Computed values

Crystal & Space group & Case & Functional & Result \\
\hline
La6SbBiAs4 & C2 & - & PET-OMAD-S (machine-learned potential) & transverse speed of sound in a polycrystal 1.812 km/s; elastic Debye temperature 193.2 K \\
RbGaPH & P3m1 & - & HISS & calculated band gap 2.9 eV \\
Ruddlesden-Popper Ba2ZrO4 & I4/mmm & C substituting for O (next to 2 Zr), 1 in 20 & r²SCAN & substitution energy 9.0 eV \\
ZrNb$_3$C$_2$N$_2$ & P4/mmm & titanium incorporated on the zirconium sublattice (Ti$_\text{Zr}$), sublattice concentration 1/4 & GGA-PBEsol & substitution energy 0.1 eV \\
(010)-oriented MgCd$_2$SSe$_2$ surface & Immm & film thickness 11.0 Å & GGA-PBEsol & ionization energy 5.2 eV \\
(110)-oriented YAlSi surface & I4$_1$md & film thickness 4.3 Å & SOGGA & density of states within about 0.2 eV of the Fermi level 0.374 states/eV per atom \\
BaTiO3 & C2221 & Sc substituting for Ba (site 2 of 2), 1 in 6 & r²SCAN & lattice constant a 5.783 Å; lattice constant b 9.749 Å; lattice constant c 14.12 Å; mean distance from the doped site to its 12 nearest neighbours 2.761 Å; change in volume per atom -0.534 % \\
Li$_2$PdZnO$_4$ & P2/m & - & vdW-DF & shear modulus (Hill average) 52.69 GPa; Young's modulus (Hill average) 135.6 GPa; Poisson's ratio (Hill average) 0.286; longitudinal speed of sound in a polycrystal 5.867 km/s; transverse speed of sound in a polycrystal 3.209 km/s; elastic Debye temperature 492.4 K \\